First-principles data

r²SCAN+rVV10 predicts that the reaction OH(surface) + 1/2 Cl2(g) → Cl(surface) + 1/2 O2(g) + 1/2 H2(g) on Si(111), with one OH on each top Si atom, after replacing 0.9 OH per nm² by Cl (1.15 nm² cell) (remark: this method missed its lab check on metals) has a mean reaction energy (from zero up to this coverage) of 1.32 eV.

HSE06//r²SCAN+rVV10 gives the reaction OH(surface) + 1/2 F2(g) → F(surface) + 1/2 O2(g) + 1/2 H2(g) on α-quartz SiO2(10-10) with 7.6 vicinal silanols per nm², after replacing 0.8 OH per nm² by F (surface unit cell of 1.31 nm²) (remark: not checked against measurements) a mean reaction energy (from zero up to this coverage) of -0.46 eV.

RPBE//r²SCAN+rVV10 predicts that the reaction F(g) → F(surface) on F adsorbed on clean Ru(10-10), coverage 26.2 nm⁻² (surface unit cell of 0.92 nm²) (remark: r2SCAN+rVV10 missed its lab check; a rebuilt layer, which a real surface needn't reach; its electronic state is in doubt; r2SCAN+rVV10's magnetism here may be an artefact) has a mean reaction energy (from zero up to this coverage) of -3.11 eV.

RPBE//r²SCAN+rVV10 predicts that the reaction Cl(g) → Cl(surface) on Cl adsorbed on clean Ta(110), coverage 9.8 nm⁻² (surface unit cell of 0.92 nm²) (remark: r2SCAN+rVV10 missed its lab check) has a mean reaction energy (from zero up to this coverage) of -3.81 eV.